Relaxed structures from a DFT study of Cp adsorbed on Rh(100)

They can include metastable forms and reference structures, such as a clean host or a free molecule. Learned potentials proposed many of the starting structures, and made any amorphous part.

A slab (C5H5Rh80), relaxed in rev-vdW-DF2 with the first 48 atoms held:
90
Lattice="10.7803 0 0 0 10.7803 0 0 0 22.5" pbc="T T F"
Rh 0 0 6
Rh 2.695 0 6
Rh 5.39 0 6
Rh 8.085 0 6
Rh 0 2.695 6
Rh 2.695 2.695 6
Rh 5.39 2.695 6
Rh 8.085 2.695 6
Rh 0 5.39 6
Rh 2.695 5.39 6
Rh 5.39 5.39 6
Rh 8.085 5.39 6
Rh 0 8.085 6
Rh 2.695 8.085 6
Rh 5.39 8.085 6
Rh 8.085 8.085 6
Rh 1.347 1.347 7.906
Rh 4.043 1.347 7.906
Rh 6.738 1.347 7.906
Rh 9.433 1.347 7.906
Rh 1.347 4.043 7.906
Rh 4.043 4.043 7.906
Rh 6.738 4.043 7.906
Rh 9.433 4.043 7.906
Rh 1.347 6.738 7.906
Rh 4.043 6.738 7.906
Rh 6.738 6.738 7.906
Rh 9.433 6.738 7.906
Rh 1.347 9.433 7.906
Rh 4.043 9.433 7.906
Rh 6.738 9.433 7.906
Rh 9.433 9.433 7.906
Rh 0 0 9.811
Rh 2.695 0 9.811
Rh 5.39 0 9.811
Rh 8.085 0 9.811
Rh 0 2.695 9.811
Rh 2.695 2.695 9.811
Rh 5.39 2.695 9.811
Rh 8.085 2.695 9.811
Rh 0 5.39 9.811
Rh 2.695 5.39 9.811
Rh 5.39 5.39 9.811
Rh 8.085 5.39 9.811
Rh 0 8.085 9.811
Rh 2.695 8.085 9.811
Rh 5.39 8.085 9.811
Rh 8.085 8.085 9.811
Rh 1.343 1.35 11.747
Rh 4.041 1.348 11.73
Rh 6.739 1.345 11.739
Rh 9.437 1.343 11.731
Rh 1.35 4.044 11.734
Rh 4.044 4.046 11.727
Rh 6.737 4.043 11.735
Rh 9.435 4.04 11.74
Rh 1.348 6.742 11.73
Rh 4.041 6.739 11.727
Rh 6.735 6.736 11.727
Rh 9.432 6.739 11.731
Rh 1.335 9.445 11.746
Rh 4.038 9.432 11.73
Rh 6.736 9.429 11.734
Rh 9.431 9.437 11.746
Rh 0.003 5.402 13.549
Rh 5.378 10.777 13.549
Rh 8.077 0.004 13.603
Rh 2.714 2.705 13.552
Rh 5.38 2.7 13.551
Rh 8.095 2.683 13.602
Rh 10.776 2.707 13.607
Rh 2.695 5.392 13.555
Rh 5.39 5.391 13.555
Rh 8.08 5.4 13.552
Rh 0.001 8.066 13.551
Rh 2.694 8.086 13.556
Rh 5.388 8.085 13.555
Rh 8.075 8.067 13.552
Rh 2.714 10.779 13.551
Rh 0.019 10.759 13.667
C 8.463 0.635 15.609
C 8.659 2.1 15.583
C 10.115 2.35 15.612
C 9.788 0.014 15.675
C 0.005 1.052 15.676
H 7.605 0.198 16.13
H 1.018 0.93 16.057
H 7.977 2.754 16.142
H 10.521 3.228 16.125
H 9.948 9.792 16.072

A slab (C5H5Rh80), relaxed in rev-vdW-DF2 with the first 48 atoms held:
90
Lattice="10.7803 0 0 0 10.7803 0 0 0 22.5" pbc="T T F"
Rh 0 0 6
Rh 2.695 0 6
Rh 5.39 0 6
Rh 8.085 0 6
Rh 0 2.695 6
Rh 2.695 2.695 6
Rh 5.39 2.695 6
Rh 8.085 2.695 6
Rh 0 5.39 6
Rh 2.695 5.39 6
Rh 5.39 5.39 6
Rh 8.085 5.39 6
Rh 0 8.085 6
Rh 2.695 8.085 6
Rh 5.39 8.085 6
Rh 8.085 8.085 6
Rh 1.347 1.347 7.906
Rh 4.043 1.347 7.906
Rh 6.738 1.347 7.906
Rh 9.433 1.347 7.906
Rh 1.347 4.043 7.906
Rh 4.043 4.043 7.906
Rh 6.738 4.043 7.906
Rh 9.433 4.043 7.906
Rh 1.347 6.738 7.906
Rh 4.043 6.738 7.906
Rh 6.738 6.738 7.906
Rh 9.433 6.738 7.906
Rh 1.347 9.433 7.906
Rh 4.043 9.433 7.906
Rh 6.738 9.433 7.906
Rh 9.433 9.433 7.906
Rh 0 0 9.811
Rh 2.695 0 9.811
Rh 5.39 0 9.811
Rh 8.085 0 9.811
Rh 0 2.695 9.811
Rh 2.695 2.695 9.811
Rh 5.39 2.695 9.811
Rh 8.085 2.695 9.811
Rh 0 5.39 9.811
Rh 2.695 5.39 9.811
Rh 5.39 5.39 9.811
Rh 8.085 5.39 9.811
Rh 0 8.085 9.811
Rh 2.695 8.085 9.811
Rh 5.39 8.085 9.811
Rh 8.085 8.085 9.811
Rh 6.734 1.346 11.747
Rh 9.431 1.347 11.73
Rh 1.35 1.35 11.739
Rh 4.047 1.352 11.731
Rh 1.346 4.046 11.734
Rh 4.041 4.039 11.747
Rh 6.726 4.03 11.746
Rh 9.429 4.043 11.73
Rh 1.345 6.739 11.727
Rh 4.042 6.736 11.73
Rh 6.739 6.734 11.73
Rh 9.431 6.736 11.727
Rh 1.347 9.432 11.735
Rh 4.045 9.435 11.739
Rh 6.741 9.431 11.734
Rh 9.434 9.43 11.727
Rh 10.768 2.698 13.549
Rh 5.393 8.073 13.549
Rh 2.707 0.012 13.603
Rh 2.685 2.692 13.604
Rh 8.105 2.696 13.551
Rh 2.685 5.409 13.552
Rh 5.391 5.409 13.551
Rh 8.085 5.39 13.556
Rh 10.778 5.39 13.555
Rh -0.001 8.085 13.555
Rh 2.69 8.076 13.552
Rh 8.085 8.083 13.555
Rh 5.387 10.77 13.604
Rh 8.104 10.77 13.552
Rh 10.771 10.775 13.551
Rh 5.411 2.716 13.667
C 4.742 0.362 15.61
C 3.281 0.588 15.583
C 3.061 2.049 15.61
C 5.39 1.673 15.675
C 4.374 2.692 15.675
H 6.399 1.812 16.063
H 2.194 2.472 16.128
H 4.517 3.7 16.065
H 5.162 10.273 16.128
H 2.612 10.702 16.142

A slab (C5H5Rh80), relaxed in rev-vdW-DF2 with the first 48 atoms held:
90
Lattice="10.7803 0 0 0 10.7803 0 0 0 22.5" pbc="T T F"
Rh 0 0 6
Rh 2.695 0 6
Rh 5.39 0 6
Rh 8.085 0 6
Rh 0 2.695 6
Rh 2.695 2.695 6
Rh 5.39 2.695 6
Rh 8.085 2.695 6
Rh 0 5.39 6
Rh 2.695 5.39 6
Rh 5.39 5.39 6
Rh 8.085 5.39 6
Rh 0 8.085 6
Rh 2.695 8.085 6
Rh 5.39 8.085 6
Rh 8.085 8.085 6
Rh 1.347 1.347 7.906
Rh 4.043 1.347 7.906
Rh 6.738 1.347 7.906
Rh 9.433 1.347 7.906
Rh 1.347 4.043 7.906
Rh 4.043 4.043 7.906
Rh 6.738 4.043 7.906
Rh 9.433 4.043 7.906
Rh 1.347 6.738 7.906
Rh 4.043 6.738 7.906
Rh 6.738 6.738 7.906
Rh 9.433 6.738 7.906
Rh 1.347 9.433 7.906
Rh 4.043 9.433 7.906
Rh 6.738 9.433 7.906
Rh 9.433 9.433 7.906
Rh 0 0 9.811
Rh 2.695 0 9.811
Rh 5.39 0 9.811
Rh 8.085 0 9.811
Rh 0 2.695 9.811
Rh 2.695 2.695 9.811
Rh 5.39 2.695 9.811
Rh 8.085 2.695 9.811
Rh 0 5.39 9.811
Rh 2.695 5.39 9.811
Rh 5.39 5.39 9.811
Rh 8.085 5.39 9.811
Rh 0 8.085 9.811
Rh 2.695 8.085 9.811
Rh 5.39 8.085 9.811
Rh 8.085 8.085 9.811
Rh 1.347 1.349 11.73
Rh 6.736 1.349 11.727
Rh 9.43 1.346 11.728
Rh 4.043 1.352 11.73
Rh 1.345 4.047 11.748
Rh 6.734 4.042 11.73
Rh 9.432 4.04 11.735
Rh 4.03 4.055 11.746
Rh 1.352 6.733 11.731
Rh 4.039 6.739 11.746
Rh 6.736 6.739 11.73
Rh 9.435 6.735 11.74
Rh 1.35 9.431 11.739
Rh 4.046 9.435 11.733
Rh 6.739 9.436 11.727
Rh 9.432 9.434 11.735
Rh 2.698 0.012 13.55
Rh 8.073 5.388 13.549
Rh 5.39 0.003 13.555
Rh 8.085 0.001 13.555
Rh 10.776 0.01 13.551
Rh 2.696 2.676 13.551
Rh 5.39 2.696 13.556
Rh 8.083 2.695 13.555
Rh 10.77 2.676 13.552
Rh 5.409 5.39 13.551
Rh 10.767 5.394 13.608
Rh 0.012 8.076 13.602
Rh 2.692 8.094 13.602
Rh 5.408 8.095 13.552
Rh 8.075 8.091 13.551
Rh 2.718 5.372 13.666
C 0.335 6.064 15.613
C 0.597 7.517 15.583
C 2.064 7.701 15.607
C 1.627 5.383 15.674
C 2.674 6.37 15.673
H 1.741 4.367 16.053
H 10.233 5.665 16.125
H 3.673 6.202 16.074
H 10.73 8.205 16.142
H 2.508 8.554 16.132
